| Compound | Space group | System | Functional | Remark | Result |
|---|---|---|---|---|---|
| magnesium zinc selenide MgZnSe2 | R3m, rhombohedral | +3% uniaxial strain along [0001], other dimensions held | PET-OMAD-S+D3(BJ) (machine-learned potential) | - | energy relative to the unstrained cell 6.338 meV/atom; uniaxial stress, positive in tension 2.855 GPa |
| cubic perovskite TiBaO3 | - | +1.6% biaxial strain in the (001) plane | PBEsol | - | energy relative to the unstrained cell 6.363 meV/atom; mean in-plane stress, positive in tension 5.191 GPa |
| KNaGa2Te4 | I422 | +2% uniaxial strain along [110] | MACE-MPA-0 (machine-learned potential) | - | energy relative to the unstrained cell 0.887 meV/atom; uniaxial stress, positive in tension 0.435 GPa |
| Mn-Fe compound MnFe2 | P-3m1, trigonal | -3% biaxial strain in the (0001) plane, other dimensions held | PBEsol | doubtful | energy relative to the unstrained cell 39.39 meV/atom |